Simulation summary

Q: What does r2SCAN meta-GGA give for N replacing O near the interface of a SiO2 overlayer on Si3N4 (0.3 Å deep in the a-Si3N4 layer measured from interface 2, bonded to 2 Si) (remark: one site in one model; the glass itself may hold the carrier; the same calculation in HSE06 missed its lab check)?
A: The ε(0/-1) − E_VBM, a-Si3N4 is 0.91 eV.